First-principles data

With r2SCAN+rVV10 and r2SCAN, we obtain for Ba4TeS3 in Cmmm a hole Frohlich coupling of 2.68, a hole polaron binding of 74 meV, a hole polaron mass of 1.2 m_e and a mean longitudinal polar phonon of 27 meV.
Calculations on holes in Ca2HfSnO6 in P21/c with r2SCAN + SOC yield a highest power factor over relaxation time (300 K) of 20 ×10¹⁰ W/(m K² s), a highest power factor over relaxation time (600 K) of 24 ×10¹⁰ W/(m K² s) and a highest power factor over relaxation time (900 K) of 25 ×10¹⁰ W/(m K² s).
With DFT-r2SCAN, we obtain for Al2 F2 Ge1 O4 in Pnma a vibrational free energy (50 K) of 84 meV/atom, a vibrational free energy (100 K) of 84 meV/atom, a vibrational free energy (200 K) of 79 meV/atom, a vibrational free energy (298 K) of 68 meV/atom, a vibrational free energy (600 K) of 2 meV/atom and a vibrational free energy (1000 K) of -138 meV/atom.
With DFT-r2SCAN, we obtain for ordered Hf<sub>0.5</sub>Zr<sub>0.5</sub>SiO<sub>4</sub> in I-4m2 a largest longitudinal e of 0.02 C/m², a largest longitudinal d of 0.1 pC/N, a largest shear d of 0.2 pC/N, a size of hydrostatic d of 0.0 pC/N, a largest longitudinal g of 0.7 mV m/N and a largest thickness coupling k2 of 0.0 %.